First-principles data

Crystal, Symmetry, System, observed, Theory, Remark, net spin moment [μB/atom]
CoAgAl, "P3m1, trigonal", "(0001) biaxial strain, ε = +1.6%", -, DFT-PBE, -, 0.3
Mn2AuNiSb2, "P-62m, hexagonal", -, -, SCAN, -, 1.5
Co3Au3Sn2, "Amm2, orthorhombic", -, -, WC, -, 0.5
TaRuCoTi, "P4mm, tetragonal", -, -, DFT-PBE, doubtful, 0.4
Sr3CoPtO6, Cc, -, -, DFT (r2SCAN), -, 0.3
MnFe4Co3, "Pm, monoclinic", -1.5% axial strain in the [001] direction, -, DFT (r2SCAN), -, 2.4
Fe2CuNi5, Pmmm, -0.5% biaxial strain in the (001) plane, -, RPBE, -, 1.1
FeRu3PtNi3, P-4m2, -, -, DFT-PBEsol, -, 0.3
ZrVTe8, "P422, tetragonal", +1% axial strain in the [110] direction, -, DFT-PBEsol, -, 0.1
Gd2CoGe2, "C2/m, monoclinic", -, -, PBE+U, -, 2.9
Na2Co5Si4O14, "P-1, triclinic", -, -, DFT (r2SCAN), -, 0.1
fcc Ni, -, Fmmm input geometry, saturation moment per atom 0.6 μB (bulk value), RPBE, -, 0.7
MnBi2P2I2, R-3m, -1.5% biaxial strain in the (0001) plane, -, LDA (VWN), -, 0.7
KTlCr2F6, "Fm-3m, cubic", "(001) plane strained biaxially by +3%, remaining dimensions unchanged", -, AM05, -, 0.8
TaWCo4, "F-43m, cubic", ferromagnetic configuration, -, DFT (LDA), -, 0.0
Co5Pt2Cu, "P3m1, trigonal", -, -, DFT (LDA), -, 1.1
YVS6, -, "isolated sheet, both in-plane lattice constants changed by +4.8%", -, DFT (LDA), -, 0.1
NdAl2BO6, "R32, rhombohedral", -, -, DFT-PBEsol, not the ground state, 0.3
MnTiO4, "Cmmm, orthorhombic", -, -, DFT (LDA), -, 0.0
Ba4Ni6MoO16, "Fmm2, orthorhombic", -, -, PBE+U, -, 0.0
Ba2PdNiF9, P21, -, -, DFT (r2SCAN), -, 0.0
NiAs-type CrSe, "P6_3/mmc, hexagonal", "+1.8% shear, axes [1-100] and [0001]", -, DFT-PBE, not the ground state, 1.9
KNaVF6, F-43m, -2% biaxial strain in the (001) plane, -, rSCAN, -, 0.1
NaCa3VO6, "R-3c, rhombohedral", -, -, PBE+U, -, 0.0
Co3Pd3In2Sb2, "Pmm2, orthorhombic", -, -, PBE+rVV10L, -, 0.2
Fe7CoNi6, "P4/mmm, tetragonal", -, -, DFT (r2SCAN), -, 1.8
VTiGe2, Pmmn, on the lattice of HfTiGe2, -, DFT-PBE, -, 0.1
monoclinic Cr3Te4, -, ferromagnetic configuration, "Cr3Te4 (monoclinic, C2/m): saturation moment per atom 0.986 μB", optB88-vdW, -, 1.4
Ba2FeTaO6, "P4/mmm, tetragonal", 12 GPa, -, DFT-PBE, -, 0.4
Sr2PVO6, I4/mmm, -, -, DFT (r2SCAN), -, 0.0
CoNiGe2, "Pmm2, orthorhombic", using the CoNiSn2 cell parameters, -, DFT-PBE, -, 0.2
Ba2Mn2CoF10, C2/m, -, -, PBE+U, -, 0.0